Simulation summary

At the rev-vdW-DF2 level, a free-standing 2D crystal of PbBi2Te4 shows a unit-cell parameter a of 4.439 angstrom, a mean nearest-neighbour (NN) spacing of 3.142 angstrom and a z_max − z_min of the atomic positions of 11.42 angstrom.